r2SCAN predicts that Mg-site Cu in rock-salt MgO (net spin moment: 2 μB for charge +1, 1 μB for charge 0) (remark: such values missed their lab check) has an emission width at 0 K (electron capture at charge +1) of 0.70 eV.
DD-r2SCAN predicts that Fe on Si's site in 4H-SiC (P63mc) (on the hexagonal site of Si, net spin 5 μB at charge -1 and 4 μB at charge -2) (remark: such values missed their lab check) has an emission width at 0 K (hole capture at charge -2) of 0.38 eV.
HISS gives the Hf-vacancy pair (Hf_{Si}–V_{N}) in β-Si₃N₄ (P6₃/m) (3-fold Si-coordinated N site, mean distance 1.73 Å, total magnetic moment 1 μB for q = 0 and 0 μB for q = -1) (remark: such values missed their lab check) an emission width at 0 K (electron capture at charge 0) of 0.54 eV and an emission width at 0 K (hole capture at charge -1) of 0.54 eV.
HSE06 gives Sn on Ga's site next to a vacancy of O in beta-Ga2O3 (C2/m) (on the Ga site with 6 O neighbours at a mean 2.00 Å and the O site with 4 Ga neighbours at a mean 2.01 Å, net spin 1 μB at charge +2 and 0 μB at charge +1, in a metastable form at charge +2 and +1) (remark: one charge is never the lowest (negative U); the pair isn't bound at some charges; the host also self-traps holes; such values missed their lab check) an emission width at 0 K (hole capture at charge +1) of 0.50 eV.
HISS predicts that Zr-site Ir in m-ZrO₂ (net spin moment: 0 μB for charge -1, 1 μB for charge -2) (remark: a lower electronic state was found; one charge is never the lowest (negative U); one vibration describes it poorly; the host also self-traps holes; such values missed their lab check) has an emission width at 0 K (hole capture at charge -2) of 0.39 eV.
r2SCAN predicts that the Se-F pair (Se_{Si}–Fᵢ) in diamond cubic Si (net spin moment: 0 μB for charge +1, 1 μB for charge 0) (remark: it has rearranged away from the named sites; depends on the cell's size; such values missed their lab check) has an emission width at 0 K (hole capture at charge 0) of 0.01 eV.
r2SCAN gives the Si-W pair (Si_{Hf}–W_{Hf}) in monoclinic HfO₂ (P2₁/c) (spin-polarized, total moment 1 μB at charge state +1 and 2 μB at charge state 0, not the lowest-energy structure but a metastable one at charge state +1) (remark: such values missed their lab check) an emission width at 0 K (electron capture at charge +1) of 0.51 eV.
HISS predicts that the vacancy-vacancy pair (V_{O}–V_{O}) in low quartz (SiO₂) (spin-polarized, total moment 1 μB at charge state +1 and 0 μB at charge state 0, not the lowest-energy structure but a metastable one at charge state +1) (remark: one charge is never the lowest (negative U); such values missed their lab check) has an emission width at 0 K (electron capture at charge +1) of 0.88 eV.
r2SCAN predicts that the Mn-vacancy pair (Mn_{Ga}–V_{N}) in hexagonal GaN (spin-polarized, total moment 4 μB at charge state +1 and 5 μB at charge state 0, not the lowest-energy structure but a metastable one at charge state +1) (remark: such values missed their lab check) has an emission width at 0 K (electron capture at charge +1) of 0.40 eV.
HISS predicts that a vacancy on the As sublattice in zinc-blende AlAs (F4̄3m) (net spin moment: 1 μB for charge +2, 0 μB for charge +1) (remark: one charge is never the lowest (negative U); such values missed their lab check) has an emission width at 0 K (electron capture at charge +2) of 0.23 eV.
HSE06 gives a vacancy of Si in ZrSiO4 (I41/amd) (net spin 1 μB at charge -1 and 0 μB at charge -2, in a metastable form at charge -1) (remark: one charge is never the lowest (negative U); such values missed their lab check) an emission width at 0 K (electron capture at charge -1) of 0.53 eV and an emission width at 0 K (hole capture at charge -2) of 0.56 eV.
HISS gives Ag on Zn's site next to a vacancy of O in wurtzite ZnO (P63mc) (net spin 1 μB at charge +2 and 0 μB at charge +1) (remark: such values missed their lab check) an emission width at 0 K (electron capture at charge +2) of 0.37 eV.
HSE06 gives a substitutional Li impurity in cubic diamond (C) (net spin moment: 1 μB for charge -2, 0 μB for charge -3) (remark: an unsure charge correction; such values missed their lab check) an emission width at 0 K (electron capture at charge -2) of 0.35 eV and an emission width at 0 K (hole capture at charge -3) of 0.26 eV.
r2SCAN gives Al-site Pt in wurtzite AlN (net spin moment: 2 μB for charge -1, 1 μB for charge -2) (remark: such values missed their lab check) an emission width at 0 K (electron capture at charge -1) of 0.39 eV and an emission width at 0 K (hole capture at charge -2) of 0.42 eV.
DD-r2SCAN predicts that B-site Ni in cubic BAs (net spin moment: 3 μB for charge 0, 2 μB for charge -1) (remark: such values missed their lab check) has an emission width at 0 K (hole capture at charge -1) of 0.13 eV.
HISS predicts that N at an interstitial site in HfZrO₄ (Pc) (spin-polarized, total moment 0 μB at charge state +3 and 1 μB at charge state +2, not the lowest-energy structure but a metastable one at charge state +3) (remark: such values missed their lab check) has an emission width at 0 K (electron capture at charge +3) of 0.53 eV.
HSE06 gives Ge on Cd's site in zinc-blende CdTe (F-43m) (net spin 1 μB at charge +1 and 0 μB at charge 0) (remark: such values missed their lab check) an emission width at 0 K (electron capture at charge +1) of 0.15 eV and an emission width at 0 K (hole capture at charge 0) of 0.14 eV.
HISS predicts that Sn-site vanadium in rutile SnO₂ (net spin moment: 1 μB for charge +2, 0 μB for charge +1) (remark: such values missed their lab check) has an emission width at 0 K (electron capture at charge +2) of 0.51 eV.
HISS gives Ti-site Ir in tetragonal SrTiO₃ (net spin moment: 3 μB for charge +2, 2 μB for charge +1) (remark: depends on the cell's size; may include a distortion of the host itself; such values missed their lab check) an emission width at 0 K (electron capture at charge +2) of 0.58 eV.
DD-r2SCAN predicts that Ga-site Pt in cubic GaP (net spin moment: 1 μB for charge -2, 0 μB for charge -3) (remark: such values missed their lab check) has an emission width at 0 K (hole capture at charge -3) of 0.14 eV.
HISS gives Y-site Co in cubic Y₂O₃ (Ia3̄) (6-fold O-coordinated Y site, mean distance 2.28 Å, total magnetic moment 4 μB for q = 0 and 3 μB for q = -1) (remark: such values missed their lab check) an emission width at 0 K (electron capture at charge 0) of 0.64 eV.
HISS gives W-site Re in 2H-WSe₂ (net spin moment: 1 μB for charge 0, 0 μB for charge -1) (remark: a lower electronic state was found; such values missed their lab check) an emission width at 0 K (hole capture at charge -1) of 0.14 eV.